First-principles data

r²SCAN+rVV10 predicts that ZrO2 (polar orthorhombic, No. 29) doped with La and Ta on 6.25% and 6.25% of the cation sites respectively (clamped to the polar phase's (001) plane at -2% biaxial strain, in its own lowest orientation, one quasi-random Zr28La2Ta2O64 cell) has a volume per cation of 34.39 Å3 and a mean biaxial stress (tension positive) of -1.1 GPa.
r2SCAN meta-GGA predicts that tetragonal tantalum trialuminide (#139) (D022 structure, in uniaxial strain normal to (100), lateral lattice held) (remark: past the first instability in r2SCAN) has a true axial stress σ_t under 18% tensile strain of 30.1 GPa, a true axial stress σ_t under 21% tensile strain of 31.6 GPa, a true axial stress σ_t under 24% tensile strain of 32.2 GPa, a true axial stress σ_t under 27% tensile strain of 32.0 GPa and a true axial stress σ_t under 30% tensile strain of 31.3 GPa.
HSE06 on r²SCAN geometries predicts that an O atom (bonded to 4 In; 3.34 Å from the defect) at an O vacancy (charge 0; the missing O was bonded to 2 In, 1 Ga and 1 Zn; nearest metals In at 1.4 Å, Ga at 1.7 Å, In at 2.5 Å, Zn at 2.6 Å and In at 3.5 Å) in amorphous In-Ga-Zn-O (In:Ga:Zn = 10:1:1) (remark: such values missed their lab check; a learned potential made the glass) has a ¹⁷O quadrupolar coupling constant C_Q of -2.86 MHz.
PBEsol (partly with r²SCAN force constants) + T-matrix and Boltzmann transport gives arsenic at the nitrogen position in beta-silicon nitride (6h N site, charge -2, As relaxed off the site, no free-carrier scattering, averaged over directions) (remark: the same calculation in r2SCAN missed its lab check on dopants that give free carriers; the defect's scattering is probably a little low; may not be converged in the phonon mesh; this method makes the pure crystal's conductivity far too high) a lattice contribution to the thermal conductivity at 300 K with 1 × 10¹⁷ defects per cm³ of 162 W m-1 K-1, a κ_L at 300 K with 1 × 10¹⁸ defects/cm³ of 156 W m-1 K-1, a lattice thermal conductivity at 300 K for a defect concentration of 1 × 10¹⁹ cm⁻³ of 118 W m-1 K-1 and a phonon thermal conductivity at 300 K and a defect density of 1 × 10²⁰ cm⁻³ of 51.8 W m-1 K-1.
r2SCAN meta-GGA gives vacancy-mediated migration of zirconium in hexagonal hafnium diboride (#191) (on Hf's site, paired with a vacancy of Hf) a Q_B(Zr, TS) from Bader charge analysis of 1.68 e, a transition-state zirconium magnetic moment of 0 μ_B, a relaxation volume at the saddle point of 4.7 Å3, a d_min(Zr-B) at the TS of 2.50 angstrom and a d_min(Zr-Hf) at the TS of 3.10 angstrom.
RPBE//rev-vdW-DF2 predicts that the step MoF6* + SiI3* → MoF5* + SiFI3* on the Si-terminated (10-11) facet of hexagonal MoSi2 (remark: the surface itself rearranges; an adsorbate has partly split; a much lower path may exist; only an estimate, as no saddle converged; further bonds break past the saddle) has an energy barrier measured from the isolated adsorbed reactants of 1.46 eV.
LAK ΔSCF on r²SCAN geometries gives a Zn atom (neighbours O at 1.88, 1.94, 2.03 and 2.12 Å; nearest metal Ga at 2.81 Å; 2.55 Å from the defect) at an O vacancy (charge +2; the missing O was bonded to 1 Ga and 2 Zn; nearest metals Zn at 2.5 Å, Zn at 2.5 Å, Ga at 2.8 Å, Ga at 3.1 Å and Ga at 3.4 Å) in amorphous gallium-zinc oxide (1:1 Ga:Zn) (remark: not checked against measurements; a learned potential made the glass; includes a lasting rearrangement of the glass; without the cell's charged background, about 0.2 eV higher per unit of positive charge) a Zn 2p core-level binding energy shift relative to the Zn average in the defect-free film of 0.40 eV.
optB86b-vdW on r²SCAN geometries gives Cd on Ni's site in Ni3Si (Pm-3m) (rich limits set by the pure elements or spontaneous vacancies, ignoring other compounds) (remark: not checked against measurements) a dissolution energy of Cd from bulk Cd (Ni-rich) of 1.96 eV and a dissolution energy of Cd from bulk Cd (Si-rich) of 1.36 eV.
rev-vdW-DF2 predicts that the band of the wag of GeH2 bonded to two Ge (one mode per cell) at the reacting site after the step Ge2H6(g) → Ge2H5* + H* (at the two atoms of one dimer (bare Ge and bare Ge)) on clean Si(001)-2×1 (2.4 nm² cell) (remark: not checked against measurements; the product may have lower forms) has an infrared intensity per cell for polarization perpendicular to the surface of 5.1 km/mol.
DD-r²SCAN predicts that the nitrogen-scandium pair (N_{i}–Sc_{Al}) in wurtzite aluminum nitride (#186) (in its lowest form at each charge) (remark: not checked against measurements) has an acceptor ionization energy (−/0) of 3.11 eV, a pressure derivative of the (0/-1) level position above the valence-band maximum of 4 meV/GPa and a shift per unit pressure of the (0/-1) trap depth measured from the conduction band edge, E_C − E_T of 40 meV/GPa.
r²SCAN molecular dynamics predicts that the recoil ejection of HfS from the surface of reconstruction of clean monoclinic HfO2(001) in which S was then put in place of O at 11.4 per nm² (kick along the outward normal to the group HfS as a whole with ligands that it shared with its neighbours, which has 2 Hf-O, 4 Hf-S and 2 S-Hf bonds to the surface and whose Hf lies 1.36 Å below the highest atom, 1.06 nm² cell at 0 K, one trajectory after a recoil of 19.54 eV) has a kinetic energy of the HfS centre-of-mass motion normal to the surface after 301.03 fs of 1.19 eV and a kinetic energy of the HfS centre-of-mass motion normal to the surface after 349.03 fs of 1.10 eV.
DD-PBE0 on HSE06 geometries gives the tin-copper pair (Sn_{Zn}–Cu_{Zn}) in wurtzite zinc oxide (#186) (charge +2, spin 1/2, about C1 symmetry, nucleus: Cu with 4 O at 1.89 to 2.30 Å, part of the defect and with the most spin) (remark: not checked against measurements) a nuclear quadrupole coupling constant e²qQ/h of ⁶³Cu of 97.9 MHz.
harmonic transition-state theory on rev-vdW-DF2 predicts that the dissociation of adsorbed Al(C2H5)3 into adsorbed Al(C2H5)2 and C2H5 on Al-terminated θ-CuAl2(001) with 6.2 preadsorbed C2H5 per nm² (1.46 nm² cell) (remark: this method missed its lab check on clean surfaces' barriers; the layer has a lower arrangement that the search missed; the surface itself rearranges; the layer rearranges into a higher form than its reference, and a lower one may exist; may be too fast, as any rise to the separated fragments isn't counted) has a log10 of the probability of reaction per impinging gas molecule at 300 °C, provided the layer does not block it of -24.0.
rev-vdW-DF2 predicts that the band of the antisymmetric C-H stretch of CH3 bonded to In (4 modes per cell) at the reacting site after the step O-SiMe3* + InMe3 → O-InMe2* + SiMe4 (earlier: SiMe3(NMe2) binds at O-H and loses NMe2 as HNMe2) on α-cristobalite SiO2(101) surface with 4.9 single silanol groups per nm² (1.6 nm² cell) (remark: not checked against measurements; the product may have lower forms) has an infrared intensity per cell for polarization perpendicular to the surface of 9.5 km/mol.
optB86b-vdW on r²SCAN geometries gives interstitial Ir in RhSi (Pnma) (remark: not checked against measurements; it pushes an atom of Rh off its site) a dissolution energy of Ir, referenced to bulk Ir of 2.77 eV.
rev-vdW-DF2 predicts that Ni(dmap)2 adsorbed on Al-terminated Ni2Al3(10-11) (dmap: 1-dimethylamino-2-propoxide) has a shortest adsorbate-to-substrate Ni–Al bond distance of 2.34 angstrom, a shortest adsorbate-to-substrate O–Al bond distance of 1.82 angstrom, a shortest adsorbate-to-substrate N–Al bond distance of 2.29 angstrom, a maximum C–C bond distance in the adsorbate of 1.54 angstrom, a longest C-O bond length in the adsorbate of 1.43 angstrom and an intra-adsorbate Ni–N bond length of 2.12 angstrom.
r2SCAN meta-GGA gives phosphorus at the coincidence-lattice interface of molybdenum (110) with the nitrogen-terminated (0001) face of WC-type TaN (most stable interstitial site, one solute atom per 1.05 nm², matched at 15:14 surface cells, rotated by 0.4°, TaN strained by 1.4% and -0.7%) (remark: not checked against measurements; an idealized interface, with no sites tried inside the TaN) an energy of the segregated solute minus that of the solute on a substitutional site in bulk Mo of 0.24 eV.
RPBE//rev-vdW-DF2 gives CHCCHCCHO/Rh(100) (remark: the same calculation in rev-vdW-DF2 missed its lab check) a formation energy taking CH4(g), H2O(g) and H2(g) as reference states of 6.96 eV.
rev-vdW-DF2 gives the reaction C6H6* → cyclo[CCHCHCHCHCH]* + H* on Si-terminated tetragonal WSi2(112) precovered with 14.5 Si per nm² (1.24 nm² cell) (remark: this method missed its lab check on clean surfaces' barriers; the surface itself rearranges; the layer rearranges into a lower form than its reference; the search may have missed a lower arrangement of the layer) a reverse barrier referenced to the products adsorbed separately of 1.62 eV.
binary-encounter-Bethe (BEB) theory on G0W0 levels//ωB97X-D3(BJ) gives gaseous Ru(PF3)2 (name: bis(trifluorophosphine)ruthenium) (remark: not checked against measurements; a ground state's spin is unsure) a total electron-impact ionization cross section Q_ion(50 eV) of 16.2 Å², a total electron-impact ionization cross section Q_ion(70 eV) of 18.2 Å², a total electron-impact ionization cross section Q_ion(100 eV) of 18.7 Å², a total electron-impact ionization cross section Q_ion(200 eV) of 16.4 Å², a total electron-impact ionization cross section Q_ion(500 eV) of 10.4 Å² and a total electron-impact ionization cross section Q_ion(1000 eV) of 6.55 Å².
LAK with a full core hole on r²SCAN geometries predicts that an O atom (of a hydroxyl; neighbours Zn at 2.08 Å (which has 5 O), In at 2.16 Å (6 O); H at 0.976 Å; 0.98 Å from the defect) at interstitial H (charge +1; as a hydroxyl; nearest metals In at 2.4 Å, In at 2.4 Å, Ga at 2.4 Å, Zn at 2.6 Å and Zn at 3.2 Å) in amorphous In-Ga-Zn-O (In:Ga:Zn = 3:1:2) (1 eV broadening, energy scale calibrated to ZnO's measured peak) (remark: such values missed their lab check; a learned potential made the glass) has a photon energy at which the O K-edge absorption cross section first reaches 0.25 Mb of 533.20 eV, a center of mass of the O K-edge XAS spectrum between 528 and 548 eV of 539.14 eV, an O K-edge NEXAFS peak position (1st of 3) of 535.8 eV, an O K-edge photoabsorption peak location (no. 2 of 3) of 540.4 eV and an oxygen K-edge NEXAFS peak position (3rd peak out of 3) of 543.1 eV.
optB86b-vdW gives a bilayer of GaSe-type GaInS2 (S-Ga-In-S from the bottom) on GaSe-type GaInS2 (S-In-Ga-S from the bottom) in AbbA BaaB stacking (sites lettered from the bottom, anions in capitals) (remark: not checked against measurements) a calculated band-gap energy of 1.5 eV.
HSE06 hybrid DFT predicts that the nitrogen-iron pair (N_{i}–Fe_{Ga}) in wurtzite gallium nitride (charge +1, spin 5/2, about C1 symmetry, nucleus: Ga with 4 N at 1.89 to 1.91 Å, 3.63 Å from the atom with the most spin) (remark: a state with opposed spins is lower; not HSE06's ground state; the isotropic part lacks core polarization) has a ⁶⁹Ga principal hyperfine coupling constant (smallest in magnitude) of -8.80 MHz, a ⁶⁹Ga principal hyperfine coupling constant (second largest in magnitude) of -9.11 MHz and a gallium-69 hyperfine parameter along the principal axis of strongest coupling of -14.1 MHz.
rev-vdW-DF2 predicts that an ordered monolayer of the carboxylic acid C13H26O2 (R-COOH → RCOO* + ½ H2, R = dodecyl) on pristine (100) face of ZrN (4.77 molecules per nm², 1 per cell) (remark: this kind of calculation missed its lab check; such tilts were far too large) has an inclination of the molecular tails to the surface normal of 29 deg.